Computed values

According to r2SCAN on HSE06 geometries, Ca on Ga's site in β-Ga2O3 (space group C2/m) (charge +1, spin 1, on the Ga site with 6 O at a mean 2.00 Å, about C1 symmetry, nucleus: Ga with 4 O at 1.81 to 1.91 Å, 1.91 Å from the atom with the most spin) (remark: the isotropic part lacks core polarization; in a test radical the isotropic part was over 25% off the all-electron value) has an A_iso(⁶⁹Ga) of -37.8 MHz and a b(⁶⁹Ga) (axial hf term, A∥ = a + 2b) of 0.77 MHz.
At the r²SCAN level, rhodium interstitial in amorphous HfAl2O5 (mean over cells' lowest sites) (remark: not checked against measurements; a learned potential made the glass) shows a trap level Et − Ev (3+/2+) of 1.17 eV, a trap level Et − Ev (2+/+) of 1.62 eV, a trap level Et − Ev (+/0) of 2.83 eV and an acceptor ionization energy (0/-) of 3.13 eV.
At the RPBE level, MoP (space group P-6m2) (WC-type structure, in shear on (10-10) along [-12-10], other stresses relaxed) shows a true shear stress τ at γ = 1.4% of 1.51 GPa, a true shear stress τ at γ = 3.5% of 3.73 GPa, a true shear stress τ at γ = 7% of 7.22 GPa, a true shear stress τ at γ = 10.5% of 10.2 GPa, a true shear stress τ at γ = 14% of 12.6 GPa and a true shear stress τ at γ = 17.5% of 14.2 GPa.
At the DD-RSH-CAM level, substitutional Ag on the Al site (Ag_Al) in AlSb (space group F-43m) (remark: spin-orbit coupling matters here, and is left out; may be too deep; less sure for a partly filled d or f shell; a less sure level) shows an acceptor ionization energy (0/-) of 0.44 eV and a trap depth Ec − Et (0/-) of 1.35 eV.
At the r2SCAN+rVV10 level, a Cl atom (in Cl3Mo; bonded to Mo, and to Ti of the surface; one of 2 alike) of reacted MoCl5 (split into Cl3Mo (on Si and Ti) and 2 × Cl (on Ti)) on bare C54-TiSi2(001) (coverage 0.64 per nm²) (remark: the thin slab distorts; the surface is metastable, as it has a lower form; may be in another magnetic state; other products may be lower) shows an interatomic distance between bonded Cl and Mo atoms of 2.44 angstrom, a Cl(adsorbate)-Ti(surface) bond distance of 2.36 angstrom and a height above the topmost non-hydrogen atom of the adsorbate-free surface of 2.4 angstrom.
According to r2SCAN+rVV10, the etch step (*O)SiF3 + H(g) → *OH + SiF3(g) (H• breaking the last Si-O back bond, from the O side; once the site has reacted with 1 HF) on amorphous SiO2 with 4.1 F per nm² (at a site with one Si that starts bonded to F at 1.56, F at 1.57, F at 1.57 and O at 1.61 Å, whose 1.61 Å bond breaks, 1.45 nm² cell) (remark: one patch of a glass that a learned potential made; one site of one small amorphous model; the surface is metastable, as it has a lower form) has a zero-point contribution to the adsorption energy of the reactant of 0.03 eV and a ΔE_ZPE (separated reactants → separated products) of 0.21 eV.
At the r²SCAN level, Sc diffusing interstitially in WN (space group Pm-3m) (remark: a structure wasn't relaxed in its final electronic state) shows a QTAIM (Bader) net atomic charge of Sc at the saddle point of 1.69 e, a m_Sc at the TS of 0 Bohr magnetons, a saddle-point relaxation volume of 17.8 Å^3 and a closest Sc-N contact in the saddle-point configuration of 1.88 angstrom.
According to PBEsol + Landauer transport, the carbon-containing Σ = 3 (111)[1-10] symmetrical tilt (coherent twin) boundary in face-centred cubic Rh (interstitial, 3.2 solute atoms per nm²) (remark: the same calculation in r2SCAN missed its lab check on pure metals' clean boundaries; the solute hardly binds there; the solute's site lies off the boundary plane; may not be converged) has an additional specific resistance due to the solute of 0.0845 fΩ m², an area-specific resistance of 0.162 fΩ m², a 1 − T̄ (T̄ = mean electron transmission probability) of 26.3 % and a specific Landauer conductance (per unit area) of 1.620 ×10¹⁵ S/m².
At the PBEsol level, NbSi2 (space group P6222) (C40 structure, in shear on (11-20) along [0001], other stresses relaxed) shows a true shear stress τ at γ = 19.9% of 22.2 GPa.
At the PBEsol level, the band of the C-C stretch of CH3 bonded to C (mixed with the antisymmetric deformation of CH3 bonded to C; one mode per cell) at the reacting site after the step Pt(MeCp)Me3 → Pt(MeCp)Me2* + Me* on pristine Ir(111) slab (1.0 nm² cell) (remark: not checked against measurements; other bonds also changed, which the equation doesn't show; the product may have lower forms) shows an IR band intensity per simulation cell (electric field along the surface normal) of 5.4 km/mol.
At the PBEsol on rescaled r2SCAN geometries level, a suspended (010)-oriented film, 3.89 nm in thickness, of HfSi2 (space group Cmcm) (26 atomic layers, both faces Si-terminated and cut 2.10 Å above the next Hf layer, 300 K, current along [001]) (remark: not checked against measurements) shows a G_ball/W (ΔEF = -0.2 eV) of 20.3 G₀/nm, a G_ball/W (ΔEF = -0.1 eV) of 19.9 G₀/nm, a G_ball/W (ΔEF = +0.1 eV) of 21.0 G₀/nm and a G_ball/W (ΔEF = +0.2 eV) of 22.9 G₀/nm.
According to r2SCAN with semicore states, an O atom (bonded to 3 In and 1 Zn at 1.97 to 2.17 Å) in amorphous InGaZnO_x (In/Ga/Zn molar ratio 4/1/1) (defect-free, quenched sample 6) (remark: such values missed their lab check; a learned potential made the glass) has a ¹⁷O quadrupole coupling constant (C_Q) of 1.98 MHz.